| Formula | Space group | System | Theory | Remark | Result |
|---|---|---|---|---|---|
| WMoS2Se2 | - | sheet, +0.8% biaxial strain in its plane | GFN1-xTB (tight binding) | - | minimum optical phonon frequency ω_min at the Γ point (imaginary modes negative) 57.26 1/cm |
| GaAl3P2As2 | Pm | +2.4% uniaxial strain along [001] | PBEsol+SOC | - | directional harmonic mean hole mass ⟨1/m_h*⟩⁻¹ 0.243 m₀ |
| Na₃PSe₃ | #198 | - | PBE | - | ΔE_f -0.79 eV atom⁻¹ |
| InGa₂Al₃As₆ | #6 | +3% [010]/[001] shear strain | PBE+D3 | - | calculated band gap 0.87 eV |
| Mg₂CdZnS₄ | #99 | under 3 GPa | PBEsol | - | volume change -3.243 % |
| HfZr2AlN4 | Pmm2 | - | PBEsol | - | ΔE_f -1.71 eV atom⁻¹ |
| YLuAl2O6 | P-3m1 | - | AM05 | - | directional harmonic mean hole mass ⟨1/m_h*⟩⁻¹ 1.229 m₀ |
| FeCo₂Ni | #12 | -1.5% strain applied along the [010] axis | EAM (force field) | - | elastic strain energy 1.333 meV/atom; uniaxial stress (tension positive) -2.809 GPa |
| Pb3HgVP4 | P-43m | at 8 GPa | PBE | - | calculated band gap 0.00 eV |
| TiMoS₂Se₂ | #156 | (0001)-plane biaxial strain: +3% | LDA | doubtful | N(E) within ~0.2 eV of E_F 0.269 states/eV per atom |
| Li₂CuSb | #216 | - | r²SCAN | - | calculated smallest valence-to-conduction band gap at the same k-point 1.436 eV |
| BaBeSe₂ | #156 | - | PBEsol | - | calculated smallest valence-to-conduction band gap at the same k-point 1.532 eV |
| MnAu | C2/m | - | rSCAN | - | net magnetization 0.00 μB/atom |
| HfV3O8 | Pmmm | +3% biaxial strain in the (001) plane | PBEsol | - | net magnetization 0.25 μB/atom |
| SnSi3 | Fmm2 | +2% uniaxial strain along [001] | PBEsol | - | distance from tin to the furthest atom in its first coordination sphere 2.629 Å; avg. transverse strain ε_T -0.629 % |
| Pb₄SSeTe₂ | #10 | - | PET-OMat-S (machine-learned potential) | - | bulk modulus K 43 GPa |